First-principles data

Formula  Space group  System  Method  Remark  Result
monoclinic hafnium oxide  P2₁/c  nitrogen interstitial next to the nitrogen interstitial (Nᵢ–Nᵢ), charge -1, Ci symmetry, local vibrational mode: the only one, mainly a stretch of N-N  PBEsol at r2SCAN's lattice  its lab check passed, but had no case like this  harm. freq. 1970 cm⁻¹
SiH3N(CH3)2 adsorbed on Ni-terminated δ-Ni2Si(100) (axes b < a < c) precovered with 1.3 iPr-amd per nm²  -  1.57 nm² cell, iPr-amd: N,N'-diisopropylacetamidinate  r2SCAN+rVV10//rev-vdW-DF2  the same calculation in rev-vdW-DF2 missed its lab check on clean surfaces; the surface itself rearranges; the layer rearranges into a higher form than its reference, and a lower one may exist  binding energy to the surface (negative if bound) -1.98 eV
amorphous In-Zn mixed oxide with a molar In-to-Zn ratio of 1:1  -  H that isn't a hydroxyl's at interstitial H (charge 0; with a neutral H atom or a hole on O)  LAK on r2SCAN geometries  a learned potential made the glass; such forms are almost never the stable ones; most sites ionize in HSE06  site-averaged isotropic hyperfine constant of ¹H (10 sites) 655 MHz; lowest of 10 site values of the isotropic ¹H hyperfine parameter 438 MHz; maximum ¹H Fermi contact term among 10 sites 798 MHz; standard deviation (1σ) of the ¹H isotropic hyperfine coupling constant over 10 sites 130 MHz
4H-silicon carbide  -  cadmium replacing silicon (Cd_Si), on the hexagonal site of Si, net spin 1 μB at charge -1 and 0 μB at charge -2  HSE06  such energies were too low in their lab check  vertical transition energy for radiative electron capture, initial charge state -1 1.40 eV; vertical electron photoionization energy of the defect in charge state -2 2.03 eV; vertical optical emission energy, defect to valence band, charge -2 before capture 1.11 eV; vertical photoionisation energy for hole release from charge state -1 1.74 eV
an isolated pair of neutral Ga and Kr atoms  -  lowest electronic state found, relative to the separate atoms  scalar-relativistic LDA  not checked against measurements  V(r = 0.6 Å) 1009.7 eV; V(r = 0.7 Å) 566.1 eV; V(r = 0.8 Å) 326.0 eV; V(r = 0.9 Å) 198.7 eV; V(r = 1 Å) 127.0 eV; V(r = 1.1 Å) 83.69 eV
gas-phase reaction Ti(NMe2)3(OCH2CF3) → Ti(NMe2)3 + OCH2CF3  -  -  a collision-limit estimate on PBE0-D3(BJ)  not checked against measurements  upper-bound log10 k(p→∞) at 200 °C, with k in s⁻¹ -28.2; upper-bound log10 k(p→∞) at 300 °C, with k in s⁻¹ -19.7; upper-bound log10 k(p→∞) at 400 °C, with k in s⁻¹ -13.8
slab of Ge(111) whose top-layer atoms are each capped with one Cl  -  etch step (*Ge)3GeCl + MeOH(g) → (*Ge)3Ge(OCH3) + HCl(g) (MeOH replacing Cl), 1.25 nm² cell  transition-state theory on r2SCAN+rVV10  this method missed its lab check on barriers  log10(r/s⁻¹) for barrier crossing per vacant site from the gas at 1 Torr and 25 °C -15.7; log10(r/s⁻¹) for barrier crossing per vacant site from the gas at 1 Torr and 250 °C -8.9; log10(r/s⁻¹) for barrier crossing per vacant site from the gas at 1 Torr and 600 °C -5.1; log10 k (k in s⁻¹, reaction from the adsorbed state, 25 °C) -8.9; log10 k (k in s⁻¹, reaction from the adsorbed state, 250 °C) -0.9
an isolated pair of neutral Mg and Os atoms  -  lowest electronic state found, spin-unrestricted  scalar-relativistic r2SCAN  -  net unpaired electron count at an internuclear distance of 1.5 Å 2; net unpaired electron count at an internuclear distance of 1.6 Å 2; net unpaired electron count at an internuclear distance of 1.8 Å 2; net unpaired electron count at an internuclear distance of 2 Å 4; net unpaired electron count at an internuclear distance of 2.2 Å 4; net unpaired electron count at an internuclear distance of 2.4 Å 4
OH-terminated amorphous SiO₂ (4.1 OH nm⁻²)  -  reaction O-H* + AlEt3 → O-AlEt2* + C2H6 (AlEt3 = triethylaluminium), 1.45 nm² cell, gas at 10 Pa  transition-state theory on optB88-vdW//r2SCAN+rVV10  not checked against measurements; one patch of a glass that a learned potential made; the slab has a lower form  log10 of the first-order rate constant for desorption of the gaseous product in s⁻¹ at 250 °C 12.7
bare Ir(111) slab  -  surface Ir atom (bonded to 9 Ir, and to Al of the adsorbate; level with the adsorbate-free surface's top heavy atom) beside intact adsorbed AlMeCl2, coverage 0.98 per nm²  r2SCAN ΔSCF on r2SCAN+rVV10 geometries  its lab check passed, but had no case like this  Ir 4f7/2 binding energy (referenced to the Fermi level, calibrated to one measured line) 60.30 eV; iridium 4f7/2 core-electron binding energy shift (ΔCEBE) from the same level in the substrate -0.51 eV; initial-state contribution to the Ir 4f7/2 core-level shift relative to the substrate peak -0.62 eV; Ir 4f7/2 final-state shift vs. the substrate line 0.11 eV
CH₃C-covered Ru(101̄5)  -  1.35 nm² cell  RPBE//rev-vdW-DF2  -  average formation energy per adsorbate at a coverage of 10.3 nm⁻², relative to gas-phase CH₄ and H₂ 2.42 eV; average formation energy per adsorbate at a coverage of 11.1 nm⁻², relative to gas-phase CH₄ and H₂ 2.59 eV; average formation energy per adsorbate at a coverage of 11.8 nm⁻², relative to gas-phase CH₄ and H₂ 2.81 eV
pristine surface of amorphous Al₂O₃  -  surface O atom (bonded to 3 Al; 3.2 Å below the adsorbate-free surface's top heavy atom) beside reacted H2O (split into OH (on Al) and H (on O)), coverage 0.90 per nm²  HSE06 ΔSCF on r2SCAN+rVV10 geometries  one small patch, and a learned potential made the glass; other products may be lower  oxygen 1s ionisation energy referred to the adsorbate-free surface's vacuum level after calibration against a single measured line 537.03 eV; oxygen 1s core-electron binding energy shift (ΔCEBE) from the same level in the substrate 0.21 eV
IGZO (InGaZnO₄)  P2/m  zinc vacancy next to the hydrogen interstitial (V_Zn–Hᵢ), Ga and Zn ordered in rows, charge 0, spin 1/2, about C1 symmetry, nucleus: O with 1 Ga at 1.89 Å and 1 Zn at 2.00 Å, with the most spin  r2SCAN on HSE06 geometries  this charge is never the stable one  CQ(¹⁷O) -12.6 MHz; local spin population from Voronoi analysis 0.784 electrons
gas-phase dissociative electron attachment e⁻ + Bi(NMe2)2 → Bi(NMe2) + NMe2⁻  -  -  CCSD(T)//ωB97X-D3(BJ)  not checked against measurements; a ground state's spin is unsure  0 K thermochemical threshold energy 0.94 eV
dimer-reconstructed Si(100)-(2×1) surface with each dimer atom capped by one Cl  -  etch step (*Si)2(*SiCl)SiCl + Cl2(g) → (*Si)(*SiCl)SiCl2 + *SiCl (Cl2 breaking the Si-Si back bond), 1.18 nm² cell  RPBE//r2SCAN+rVV10  not checked against measurements  reactant adsorption energy before reaction (negative means binding) 0.06 eV; reaction energy ΔEr from the isolated reactants to the product -0.05 eV
wurtzite aluminum nitride  -  aluminum antisite on the nitrogen site (Al_N), charge +3, spin 1/2, about C1 symmetry  r2SCAN on HSE06 geometries  this charge is never the stable one  total aluminum spin population 0.71 electrons; total nitrogen spin population 0.29 electrons